DFT results

Na2ZnV2O7 (P-421m) by r2SCAN shifted to the HSE06 gap => long-wavelength refractive index 1.83, high-frequency dielectric constant 3.36, n at 589 nm 1.88, birefringence Δn at long wavelengths 0.037, optical birefringence at 589 nm 0.034, Abbe number V_d 27
PrYCl3 (#12) by r2SCAN+rVV10 shifted to the HSE06 gap => long-wavelength refractive index 2.79, high-frequency dielectric constant 7.76, n at 589 nm 2.06, birefringence Δn at long wavelengths 0.395, optical birefringence at 589 nm 1.121, photon energy hν at the 1 per micron onset of direct absorption 1.20 eV